Calculated properties

At the ωB97M-V/SMD//B3LYP-D4 with no outer waters level, [WO₂(C₃H₄O₃)(OH)(H₂O)]⁻(aq) (distorted octahedral, singlet, ligand bound by 1 alcohol O and 1 carboxyl O; ligand, in any protonation state: L-lactate) shows a Wiberg bond order from W to the ligand's alcohol O of 0.73, a Wiberg bond order from W to the ligand's carboxyl O of 0.35, a lowest Wiberg bond order from W to oxo of 1.56, a highest Wiberg bond order from W to oxo of 1.63, a Wiberg bond order from W to hydroxide of 0.74 and a Wiberg bond order from W to water of 0.17.